Simulation summary

compound, system, functional, remark, Ga 1s BE shift (initial state only) vs. mean Ga BE of the defect-free film [eV], "Ga 1s binding energy shift without final-state effects, relative to the same atom in the absence of the defect [eV]"
amorphous InGaZnO4 (cooled at 270 K/ps), "Ga atom (bonded to 4 O; 3.61 Å from the defect) at an O vacancy holding two H (charge +2; as one H on metal and a hydroxyl; the missing O was bonded to 2 In and 2 Zn; nearest metals Zn at 1.7 Å, Zn at 1.9 Å, In at 2.9 Å, In at 3.4 Å and Ga at 3.5 Å)", r2SCAN meta-GGA, "not checked against measurements; a learned potential made the glass; includes a lasting rearrangement of the glass; without the cell's charged background, about 0.2 eV higher per unit of positive charge; with the core hole its sign may differ", -0.22, -0.11